Relaxed structures from a DFT study of these cases:
- interstitial B in V (Im-3m)
- a neutral V vacancy in V (Im-3m)
- B trapped at a vacancy in V (Im-3m)
- B migration by the interstitial mechanism in V (Im-3m)

They can include metastable forms, forms that only their symmetry keeps from distorting, and reference structures, such as a clean host or a free molecule. Many lattices were held, and may come from another functional. Learned potentials proposed many of the starting structures, and made any amorphous part.

A supercell (1 B and 108 V atoms), relaxed in r2SCAN:
109
Lattice="8.9551 -8.9551 0 0 8.9551 -8.9551 8.9551 0 8.9551" pbc="T T T"
V 2.973 5.981 -8.942
V 6.955 1.496 -7.464
V 4.428 4.497 -7.472
V 1.512 7.488 -7.457
V 8.956 -2.96 -5.968
V 8.961 -0.001 -5.968
V 2.982 5.972 -5.982
V 5.858 3.047 -5.917
V 3.097 8.889 -5.903
V 7.456 -1.507 -4.462
V 10.459 -1.516 -4.454
V 4.431 1.496 -4.465
V 7.448 1.491 -4.505
V 10.467 1.488 -4.502
V 1.484 4.479 -4.474
V 4.476 4.472 -4.476
V 7.456 4.491 -4.459
V 4.492 7.453 -4.467
V 8.954 -5.969 -2.959
V 5.968 -2.978 -2.991
V 8.956 -2.985 -2.985
V 2.974 0.021 -2.981
V 5.979 0.02 -2.992
V 8.957 -0.001 -3.009
V 11.937 0.012 -2.985
V 2.976 2.965 -2.975
V 5.981 2.964 -2.987
V 8.955 2.984 -3.013
V 11.928 2.972 -2.995
V 2.99 5.963 -2.977
V 5.975 5.962 -2.976
V 7.452 -4.455 -1.514
V 10.456 -4.463 -1.507
V 4.481 -1.487 -1.492
V 7.472 -1.494 -1.495
V 10.439 -1.496 -1.493
V 13.431 -1.493 -1.486
V 1.507 1.494 -1.462
V 4.523 1.489 -1.502
V 7.489 1.49 -1.516
V 10.419 1.497 -1.523
V 13.383 1.503 -1.51
V 4.484 4.468 -1.482
V 7.471 4.476 -1.491
V 10.432 4.486 -1.501
V 7.456 7.445 -1.505
V 3.097 -0.062 -0.051
V 14.812 -0.052 -0.06
V 3.099 3.039 -0.053
V 8.95 -5.969 -0.001
V 5.975 -2.987 0.013
V 8.954 -3.01 -0.001
V 11.932 -2.994 0.02
V 14.936 -2.982 0.022
V 0 0 0.001
V 6.027 -0.022 -0.008
V 8.955 -0.011 -0.01
V 11.882 -0.009 -0.02
V 6.028 2.994 -0.008
V 8.951 2.997 -0.011
V 11.876 3.012 -0.026
V 8.955 5.999 0.001
B 8.953 -7.462 1.493
V 10.953 -7.466 1.498
V 7.444 -4.503 1.488
V 10.463 -4.507 1.492
V 13.479 -4.467 1.497
V 4.527 -1.511 1.504
V 7.491 -1.524 1.498
V 10.421 -1.517 1.491
V 13.386 -1.503 1.49
V 16.403 -1.463 1.495
V 4.638 1.482 1.504
V 7.484 1.489 1.497
V 10.425 1.496 1.491
V 13.271 1.503 1.484
V 7.489 4.502 1.496
V 10.419 4.509 1.489
V 8.956 -5.971 2.986
V 12.052 -5.918 3.048
V 5.983 -2.996 2.973
V 8.956 -3.014 2.984
V 11.93 -2.988 2.964
V 14.935 -2.977 2.966
V 14.811 -0.055 3.042
V 6.034 -0.027 3.013
V 8.959 -0.011 2.998
V 11.882 -0.009 2.996
V 6.027 2.995 3.008
V 8.955 2.996 2.997
V 11.882 3.007 2.996
V 13.482 -7.473 4.498
V 10.455 -4.459 4.492
V 13.436 -4.477 4.474
V 16.427 -4.474 4.48
V 7.48 -1.501 4.487
V 10.44 -1.491 4.476
V 13.428 -1.483 4.47
V 7.491 1.488 4.511
V 10.421 1.495 4.503
V 14.938 -8.942 5.983
V 14.93 -5.983 5.974
V 8.956 -2.985 5.97
V 11.937 -2.976 5.962
V 8.956 0.001 6
V 10.455 -1.506 7.445
V 16.398 -7.458 7.49
V 13.419 -4.468 7.454
V 14.813 -5.905 8.891

A supercell (1 B and 107 V atoms), relaxed in r2SCAN:
108
Lattice="8.9551 -8.9551 0 0 8.9551 -8.9551 8.9551 0 8.9551" pbc="T T T"
V 2.976 5.979 -8.953
V 7.505 1.45 -7.507
V 4.48 4.476 -7.46
V 1.452 7.503 -7.503
V 5.979 -0.001 -5.979
V 8.953 0 -5.99
V 2.988 2.984 -5.967
V 5.973 2.983 -5.972
V 0.002 5.979 -5.979
V 2.983 5.972 -5.972
V 5.971 5.968 -5.968
V 2.975 8.952 -5.979
V 7.465 -1.489 -4.5
V 10.444 -1.49 -4.5
V 4.478 1.493 -4.475
V 7.466 1.489 -4.499
V 10.444 1.489 -4.501
V 1.494 4.476 -4.476
V 4.48 4.475 -4.475
V 7.461 4.477 -4.477
V 4.478 7.46 -4.476
V 8.955 -2.987 -2.988
V 2.974 -0.001 -2.974
V 5.968 0.001 -2.986
V 8.955 0.001 -2.978
V 11.942 0 -2.988
V 2.983 2.981 -2.982
V 5.971 2.984 -2.984
V 8.956 2.988 -2.988
V 2.987 5.966 -2.985
V 5.972 5.972 -2.983
V 7.466 -4.499 -1.49
V 10.444 -4.5 -1.491
V 4.455 -1.49 -1.488
V 7.459 -1.492 -1.496
V 10.45 -1.494 -1.495
V 13.454 -1.489 -1.489
V 4.456 1.488 -1.487
V 7.463 1.495 -1.493
V 10.449 1.497 -1.496
V 13.455 1.49 -1.489
V 4.479 4.475 -1.494
V 7.467 4.501 -1.489
V 10.445 4.502 -1.49
V 7.504 7.507 -1.45
V 1.445 1.447 -1.447
V 5.98 -5.979 -0.002
V 8.956 -5.987 0
V 5.968 -2.987 0
V 8.955 -2.975 -0.002
V 11.942 -2.987 -0.001
V 14.935 -2.974 0.001
V 2.966 -0.001 0
V 5.978 0.001 0.001
V 8.955 0.002 0
V 11.931 0.002 -0.001
V 14.943 -0.002 0.002
V 2.974 2.974 0
V 5.968 2.989 0.001
V 8.956 2.979 0
V 11.943 2.988 -0.001
V 8.954 5.993 0
B 8.954 8.946 0.006
V 10.403 -7.508 1.448
V 7.466 -4.499 1.488
V 10.444 -4.498 1.487
V 13.431 -4.476 1.494
V 4.456 -1.49 1.491
V 7.461 -1.493 1.495
V 10.448 -1.492 1.492
V 13.453 -1.488 1.489
V 16.459 -1.45 1.452
V 4.455 1.489 1.49
V 7.46 1.498 1.494
V 10.451 1.496 1.494
V 13.455 1.49 1.489
V 7.466 4.502 1.489
V 10.445 4.501 1.489
V 8.954 -5.98 2.974
V 11.937 -5.972 2.981
V 14.922 -5.967 2.985
V 8.955 -2.986 2.986
V 11.938 -2.984 2.983
V 14.926 -2.983 2.983
V 5.967 0.001 2.988
V 8.954 0.002 2.976
V 11.941 0.001 2.987
V 8.955 2.989 2.987
V 13.431 -7.462 4.477
V 10.448 -4.476 4.475
V 13.43 -4.476 4.475
V 16.415 -4.477 4.477
V 7.465 -1.488 4.499
V 10.443 -1.488 4.498
V 13.43 -1.494 4.477
V 7.465 1.49 4.5
V 10.444 1.49 4.5
V 14.934 -8.954 5.981
V 11.94 -5.968 5.966
V 14.928 -5.973 5.974
V 17.908 -5.98 5.98
V 8.955 -2.974 5.98
V 11.937 -2.983 5.972
V 14.922 -2.984 5.969
V 8.955 -0.002 5.986
V 16.462 -7.507 7.507
V 13.432 -4.477 7.461
V 10.405 -1.449 7.506
